First-principles data

bulk Si + 1 In + 2 Si (q = +2, config. 867067) by PBEsol => energy difference ΔE with respect to the starting configuration -1.36 eV
HfO2: polar orthorhombic HfO2 with 1 C and 1 La added, and 1 Hf and 2 O removed, in charge state +1, structure 903488 by PBEsol => energy difference ΔE with respect to the starting configuration -0.24 eV
C: diamond with 3 C removed, in charge state −1, structure 61c89c by r2SCAN => energy difference ΔE with respect to the starting configuration -1.50 eV
SiC: 4H-SiC with 2 C and 3 O added, in charge state −1, structure 71b8a5 by PBEsol => energy difference ΔE with respect to the starting configuration -5.12 eV